First-principles data

SiO2/Si(110), Si dangling bond (backed by three Si, a centre of the Pb family) (charge +1; 1.1 Å into the Si from the interface; nearest its centre are Si at 0.0 Å, Si at 2.3 Å and Si at 2.3 Å) in a stack
functional: PBEsol on HSE06 geometries
remark: atoms' shifts narrowly missed their lab check; one small model of the interface
initial-state O 1s binding energy shift due to the defect, for a single atom 3.6 Å from the defect centre: 0.36 eV
average initial-state Si 2p BE shift due to the defect for 4 atoms 3.8 Å from its center: 0.34 eV
average initial-state Si 2p BE shift due to the defect for 2 atoms 4.0 Å from its center: 0.39 eV

amorphous mixed oxide of indium, gallium and zinc in the atomic proportions 1:3:6, O atom (neighbours Ga at 1.84 Å (which has 4 O), Zn at 1.89 Å (3 O), In at 2.06 Å (5 O); 2.56 Å from the defect) at an O vacancy (charge +2; the missing O was bonded to 1 In and 3 Zn; nearest metals Zn at 2.2 Å, In at 2.4 Å, Zn at 2.8 Å, Ga at 3.0 Å and Zn at 3.0 Å)
functional: HSE06 on r2SCAN geometries
remark: such values missed their lab check; a learned potential made the glass
oxygen-17 quadrupolar coupling C_Q: 6.48 MHz
η (EFG): 0.12

wurtzite gallium mononitride (P6_3mc), Cu interstitial (Cu_i), net charge +1 per defect, number density 1 x 10^20/cm^3, scattering by free charge carriers excluded
functional: PBEsol (partly with r2SCAN force constants) + T-matrix and Boltzmann transport
remark: the same calculation in r2SCAN missed its lab check on dopants that give free carriers; the defect's scattering is probably a little low
average rate of phonon scattering by defects at 1 THz: 0.089 ns⁻¹
average rate of phonon scattering by defects at 1.5 THz: 0.65 ns⁻¹
average rate of phonon scattering by defects at 2 THz: 3.7 ns⁻¹
average rate of phonon scattering by defects at 3 THz: 80 ns⁻¹
average rate of phonon scattering by defects at 4 THz: 82 ns⁻¹
average rate of phonon scattering by defects at 6 THz: 88 ns⁻¹

gaseous NOI, name: iodooxonitrogen
functional: ωB97X-D3(BJ)
Hirshfeld partial charge on nitrogen: 0.12 e
Hirshfeld partial charge on oxygen: 0.03 e
Hirshfeld partial charge on iodine: -0.14 e

gas-phase reaction GeH3(iBu) → GeH3 + iBu
functional: PBE0-D3(BJ)
bond strength as the dissociation enthalpy at T = 298 K: 303.7 kJ/mol
ΔS of reaction at T = 298 K and p = 1 bar: 172 J/(mol K)

rutile SnO2 (P42/mnm), W on Sn's site, with the pure elements as reservoirs
functional: rev-vdW-DF2 with HSE06 band edges
remark: not checked against measurements
midgap formation energy: -3.14 eV
q minimizing the formation energy E_f(q) at EF = Eg/2 above the VBM: 2 e

gas-phase EI fragmentation pathway IrOF2 + e⁻ → IrF2 + O⁺ + 2e⁻
functional: r2SCAN-D4//ωB97X-D3(BJ)
remark: not checked against measurements; includes a large, rough spin-orbit shift
thermochemical threshold at 0 K: 18.54 eV

CHCH(C)O/Rh(211) adsorption system
functional: optB88-vdW//rev-vdW-DF2
remark: the same calculation in rev-vdW-DF2 missed its lab check
reaction energy to form it from the gases CH4, H2O and H2: 3.87 eV

bare Mo(110) substrate, ordered monolayer of the phosphonic acid C12H24F3O3P (R-PO(OH)2 → RPO3H* + ½ H2, R = 12,12,12-trifluorododecyl), 3.58 molecules/nm², 1 per cell
functional: rev-vdW-DF2
N_gauche in the tails: 0 per cell
average number of bonds to the surface: 3 per molecule
average length of the bonds between the molecule's oxygen and surface molybdenum: 2.24 angstrom

amorphous mixed oxide of indium, gallium and zinc in the atomic proportions 2:2:1, O atom (of a hydroxyl; neighbours In at 2.22 Å (which has 5 O), In at 2.28 Å (6 O), In at 2.42 Å (5 O); H at 0.973 Å; 0.97 Å from the defect) at interstitial H (charge +1; as a hydroxyl; nearest metals In at 2.6 Å, In at 2.8 Å, In at 2.9 Å, In at 3.0 Å and Ga at 3.1 Å), 1 eV broadening applied, energy calibrant: measured ZnO peak
functional: r2SCAN with half a core hole
remark: such values missed their lab check; a learned potential made the glass
photon energy at which the O K-edge absorption cross section first reaches 0.25 Mb: 532.92 eV
O K-edge XAS intensity-weighted average energy (IWAE, 528–548 eV): 539.63 eV
O K-edge XAS peak position (1st of 3 peaks): 534.4 eV
photon energy of O K-edge absorption peak 2 of 3: 538.3 eV
E_peak (O K-edge absorption, peak 3 of 3): 544.5 eV

amorphous In-Ga-Zn oxide (In:Ga:Zn = 1:2:1), In atom (neighbours O at 2.09, 2.12, 2.16, 2.18, 2.19 and 2.21 Å; nearest metal Ga at 2.92 Å; 3.28 Å from the defect) at interstitial H (charge 0; as H on metal; nearest metals Zn at 1.8 Å, Ga at 2.2 Å, In at 3.2 Å, In at 3.3 Å and Ga at 3.3 Å)
functional: LAK on r2SCAN geometries
remark: a learned potential made the glass; the structure isn't a minimum in HSE06; this form is never the stable one in HSE06
site-projected s spin magnetisation (PAW sphere): -0.002 electrons
p-orbital spin population in the atom's PAW sphere: -0.002 electrons
nd↑ − nd↓ in the atom's PAW sphere: 0.000 electrons

amorphous Si3N4 film surface with NH2 and NH site densities of 4.3 and 4.3 nm⁻², respectively, reaction N-H* + MoCl5 → N-MoCl4* + HCl at a full inhibitor layer of benzoic acid (bound by PhCOOH + NH2* → C7H5O2* + NH3; 4.3 per nm²), surface cell area 1.16 nm²
functional: rev-vdW-DF2//r2SCAN+rVV10
remark: not checked against measurements; its edge-sharing tetrahedra may be unusually reactive; one patch of a glass that a learned potential made; the by-product is still bonded; the slab has a lower form
reaction energy from separated reactants to an intermediate with the byproduct still bound: 1.77 eV